DFT results

Ti5Cu3Al2 [P3m1] | HSE06 hybrid DFT | average DOS within approximately ±0.2 eV of the Fermi level 0.491 states/eV per atom
monoclinic Hf2TiSe4Te2 [C2/m] | r2SCAN+rVV10 | average DOS within approximately ±0.2 eV of the Fermi level 0.225 states/eV per atom
orthorhombic TaVAu4Ni2 [C222], keeping the TaVPt4Ni2 lattice | DFT (PBEsol) | average DOS within approximately ±0.2 eV of the Fermi level 0.879 states/eV per atom | spin polarization ratio near the Fermi energy 31.48 % | highest spin moment of any atom 1.705 μB
cubic Ba2TiTaO6 [Fm-3m] | WC | average DOS within approximately ±0.2 eV of the Fermi level 0.212 states/eV per atom